DFT results

According to PBEsol, TlAlSSe in R3m (+2.25% biaxial strain in the (0001) plane, other dimensions held) has an average nearest-neighbour interatomic distance of 2.704 angstrom, a d_min(Se–first shell) of 2.587 angstrom and a d_max from Se to its first coordination shell of 2.587 angstrom.
At the r2SCAN level, Zr2Ti2NbN5 in C2/m (-3% biaxial strain in the (001) plane, other dimensions held) shows an average nearest-neighbour interatomic distance of 2.120 angstrom, a d_min(Ti–first shell) of 2.068 angstrom and a d_max from Ti to its first coordination shell of 2.161 angstrom.
At the PBEsol level, Fe2CoPd in P4mm (on the lattice of Fe2CoNi) shows an average nearest-neighbour interatomic distance of 2.398 angstrom and a mean distance d_avg of the 14 nearest atoms from the Pd site of 2.636 angstrom.
At the PBEsol level, a two-dimensional crystal of MnCrS2Br2 (on the lattice of CoCrS2Br2) shows an average nearest-neighbour interatomic distance of 2.352 angstrom, a vertical distance between the top and bottom atoms of 5.598 angstrom and a mean distance d_avg of the 6 nearest atoms from the Mn site of 2.358 angstrom.
According to PBEsol, Li2PdO2 in Immm (-2.25% uniaxial strain along [010], other dimensions held) has an average nearest-neighbour interatomic distance of 1.920 angstrom, a d_min(Li–first shell) of 1.894 angstrom and a d_max from Li to its first coordination shell of 2.037 angstrom.
According to PBE, LaAgHf2O6 in P4/mmm (on the lattice of LaAgTi2O6) has an average nearest-neighbour interatomic distance of 2.104 angstrom and a mean distance d_avg of the 6 nearest atoms from the Hf site of 1.974 angstrom.
At the PBEsol level, LiMn2O3 in C2/c (+3% biaxial strain in the (100) plane, other dimensions held) (remark: not the ground state) shows an average nearest-neighbour interatomic distance of 2.028 angstrom, a d_min(Li–first shell) of 2.147 angstrom and a d_max from Li to its first coordination shell of 2.220 angstrom.
At the PBEsol level, GeSi3C3Sn in Cm (+3% uniaxial strain along [100], other dimensions held) shows an average nearest-neighbour interatomic distance of 2.012 angstrom, a d_min(Si–first shell) of 1.923 angstrom and a d_max from Si to its first coordination shell of 2.035 angstrom.
According to PBE, YSc3In2N6 in Cm (-2.25% uniaxial strain along [100], other dimensions held) has an average nearest-neighbour interatomic distance of 2.235 angstrom, a d_min(In–first shell) of 2.252 angstrom and a d_max from In to its first coordination shell of 2.394 angstrom.
At the PBEsol level, β-germanium nitride in P6_3/m (+1.5% biaxial strain in the (0001) plane, other dimensions held) shows an average nearest-neighbour interatomic distance of 1.862 angstrom, a d_min(N–first shell) of 1.861 angstrom and a d_max from N to its first coordination shell of 1.879 angstrom.
At the PBEsol level, a sheet of PdNb2S6 (+2% biaxial strain in its plane) shows an average nearest-neighbour interatomic distance of 2.400 angstrom, a vertical distance between the top and bottom atoms of 3.573 angstrom, a d_min(S–first shell) of 2.328 angstrom and a d_max from S to its first coordination shell of 2.601 angstrom.
At the PBEsol level, a sheet of MoS2 (+1.6% biaxial strain in its plane) shows an average nearest-neighbour interatomic distance of 2.402 angstrom, a vertical distance between the top and bottom atoms of 3.085 angstrom, a d_min(Mo–first shell) of 2.402 angstrom and a d_max from Mo to its first coordination shell of 2.402 angstrom.